Simulation summary

1. atomic H adlayer on the Si-terminated PtSi(011) surface, axes b < a < c, 10.1 H atoms/nm²: BEEF-vdW on rescaled rev-vdW-DF2 geometries (remark: the same calculation in rev-vdW-DF2 missed its lab check on pure metals; metastable, as a structure with two adatoms bonded lies lower) mean adsorption energy of H per atom, gas-phase ½ H2 reference, negative if exothermic -0.18 eV
2. atomic H adlayer on the Si-terminated TaSi2(10-12) surface, 9.8 H atoms/nm²: BEEF-vdW on rescaled rev-vdW-DF2 geometries (remark: the same calculation in rev-vdW-DF2 missed its lab check on pure metals; metastable, as a structure with another adatom moved lies lower) mean adsorption energy of H per atom, gas-phase ½ H2 reference, negative if exothermic -0.10 eV